the initially clean α-Al2O3(0001) surface with 5.1 O atoms per nm² each replaced by 2 F (1.37 nm² cell) was studied in r²SCAN+rVV10, where its valence band edge of the top half of the slab, referenced to the vacuum level equals -8.28 eV and its LUMO level of the upper half of the slab relative to vacuum equals -2.11 eV. initially bare rutile TiO2(110), after replacing 5.2 O per nm² by 2 Br each (1.15 nm² cell) was studied in r²SCAN+rVV10 (remark: a rebuilt layer, which a real surface needn't reach; sensitive to the slab's thickness), where its valence band edge of the top half of the slab, referenced to the vacuum level equals -7.43 eV and its LUMO level of the upper half of the slab relative to vacuum equals -5.87 eV. Within HSE06//r²SCAN+rVV10, initially clean InP(110) after adsorption of 5.4 Cl atoms per nm² (1.47 nm² cell) (remark: a rebuilt layer, which a real surface needn't reach; r2SCAN+rVV10 missed its lab check on level shifts) is found to have a valence band edge of the top half of the slab, referenced to the vacuum level of -7.24 eV and a LUMO level of the upper half of the slab relative to vacuum of -5.36 eV. Within HSE06//r²SCAN+rVV10, a rearranged form of bare β-Si3N4(0001), after replacing 4.0 N per nm² by 3 F each (1.50 nm² cell) (remark: a rebuilt layer, which a real surface needn't reach) is found to have a valence band edge of the top half of the slab, referenced to the vacuum level of -8.44 eV and a LUMO level of the upper half of the slab relative to vacuum of -1.93 eV. a rearranged form of fluorinated monoclinic HfO2(-111), with F (1.31 nm² cell) was studied in r²SCAN+rVV10, where its valence band edge of the top half of the slab, referenced to the vacuum level equals -9.97 eV and its LUMO level of the upper half of the slab relative to vacuum equals -4.01 eV. Within r²SCAN+rVV10, hydroxylated rutile SnO2(110), with 4.7 terminal OH and 4.7 bridging OH per nm², after replacing 4.7 OH per nm² by F (1.29 nm² cell) (remark: sensitive to the slab's thickness) is found to have a valence band edge of the top half of the slab, referenced to the vacuum level of -8.79 eV and a LUMO level of the upper half of the slab relative to vacuum of -6.36 eV. Within HSE06//r²SCAN+rVV10, initially bare AlN(10-10), after adsorbing 6.5 HCl per nm² (0.93 nm² cell) is found to have a valence band edge of the top half of the slab, referenced to the vacuum level of -7.63 eV and a LUMO level of the upper half of the slab relative to vacuum of -2.73 eV. Within r²SCAN+rVV10, the GaN(0001) surface with 3/4 ML OH and 1/4 ML H2O atop Ga, after substitution of Cl for 2.9 OH per nm² (1.05 nm² cell) (remark: the polar slab has an unscreened field; the starting surface has a lower form) is found to have a valence band edge of the top half of the slab, referenced to the vacuum level of -6.95 eV and a LUMO level of the upper half of the slab relative to vacuum of -3.45 eV. Within HSE06//r²SCAN+rVV10, free-OH-terminated a-SiO2 with 0.7 HF/nm² adsorbed (rearranged structure) (1.45 nm² cell) (remark: a rebuilt layer, which a real surface needn't reach; one patch of a glass that a learned potential made) is found to have a valence band edge of the top half of the slab, referenced to the vacuum level of -9.63 eV and a LUMO level of the upper half of the slab relative to vacuum of -2.15 eV. Within r²SCAN+rVV10, initially bare wurtzite ZnO(10-10), after replacing 6.0 O per nm² by 2 Cl each (1.34 nm² cell) is found to have a valence band edge of the top half of the slab, referenced to the vacuum level of -7.51 eV and a LUMO level of the upper half of the slab relative to vacuum of -4.65 eV. initially bare α-MoO3(010), after replacing 10.8 O per nm² by 2 F each (1.29 nm² cell) was studied in HSE06//r²SCAN+rVV10 (remark: a rebuilt layer, which a real surface needn't reach; the slab may be too thin), where its valence band edge of the top half of the slab, referenced to the vacuum level equals -9.35 eV and its LUMO level of the upper half of the slab relative to vacuum equals -5.97 eV. initially bare Si0.5Ge0.5(100), with buckled dimers (p(2×2)), after adsorbing 9.8 Br per nm² (1.23 nm² cell) was studied in HSE06//r²SCAN+rVV10 (remark: a rebuilt layer, which a real surface needn't reach; one random arrangement of the alloy; r2SCAN+rVV10 missed its lab check on level shifts), where its valence band edge of the top half of the slab, referenced to the vacuum level equals -5.54 eV and its LUMO level of the upper half of the slab relative to vacuum equals -4.11 eV.